We ran r2SCAN+U on ZnMnSi2O6 in #15 and found that its energy above hull (E_hull) is 11 meV/atom and its theoretical density is 3.92 g/cc.
When BaTa2O3(PO4)2 in #166 is calculated with r2SCAN, the energy above hull (E_hull) is 0.0 meV/atom, the crystal binding energy relative to isolated atoms is 6.45 eV per atom, the theoretical density is 5.20 g/cc and the DFT+SOC formation energy is -2.946 eV per atom.
We ran r2SCAN on Cd2OS in #36 and found that its energy above hull (E_hull) is 94 meV/atom, its crystal binding energy relative to isolated atoms is 2.92 eV per atom and its theoretical density is 5.96 g/cc.
We ran r2SCAN on Nd2Ti2O5S2 in I4/mmm (remark: 4f levels left out) and found that its energy above hull (E_hull) is 0.0 meV/atom and its theoretical density is 5.09 g/cc.